{"formula": "nickel on Al sites in the NiAl(110) / Si-terminated 3C-SiC(111) coincidence interface", "case": "1 antisite/1.16 nm², 10:14 surface-cell match, twist angle 10.9°, strain in SiC of 1.4% and -0.6%", "xc": "DFT-r2SCAN", "remark": "not checked against measurements; an idealized interface, with no sites tried inside the SiC", "free-surface segregation energy from a substitutional site in bulk NiAl (negative if bound) (antisite atom on the NiAl fracture surface) [eV]": -0.02}
{"formula": "P on the Al site at the coincidence interface between NiAl(110) and O-terminated α-quartz SiO2(0001)", "case": "one impurity atom per 1.74 nm², near-coincidence match of 15:8 surface cells, in-plane rotation 30°, misfit accommodated by straining SiO2 2.9% and 0.8%", "xc": "DFT-r2SCAN", "remark": "not checked against measurements; an idealized interface, with no sites tried inside the SiO2; the partner has distorted; the conductor would break within itself first; the fracture surfaces are metastable; the bare oxygen-rich face may have a lower form", "free-surface segregation energy from a substitutional site in bulk NiAl (negative if bound) (solute on the NiAl fracture surface) [eV]": -2.50}
{"formula": "Al on the Ni site at the coincidence interface between NiAl(110) and Ta-terminated TaN(0001) in the WC structure", "case": "1 antisite/1.51 nm², 13:20 surface-cell match, twist angle 16.1°, strain in TaN of 1.5% and -0.6%", "xc": "DFT-r2SCAN", "remark": "not checked against measurements; an idealized interface, with no sites tried inside the TaN; the host has moments that may be an artifact; the conductor would break within itself first", "free-surface segregation energy from a substitutional site in bulk NiAl (negative if bound) (antisite atom on the TaN fracture surface) [eV]": -1.01}
{"formula": "Al substituting for Ni at the coincidence interface of NiAl(110) with Ru(0001)", "case": "one antisite atom per 0.93 nm², matched at 8:15 surface cells, rotated by 30°, Ru strained by -0.2% and -2.2%", "xc": "DFT-r2SCAN", "remark": "not checked against measurements; an idealized interface, with no sites tried inside the Ru; the conductor would break within itself first", "free-surface segregation energy from a substitutional site in bulk NiAl (negative if bound) (antisite atom on the Ru fracture surface) [eV]": -1.00}
{"formula": "S substituting for Al at the coincidence interface of NiAl(110) with two sheets of graphene", "case": "1.04 nm² per solute atom, 9:20 coincidence of surface unit cells, 30° in-plane rotation, strain in graphene of 0.8% and -1.2%", "xc": "r2SCAN+rVV10", "remark": "not checked against measurements; an idealized interface, with no sites tried inside the graphene", "free-surface segregation energy from a substitutional site in bulk NiAl (negative if bound) (solute on the NiAl fracture surface) [eV]": -2.06}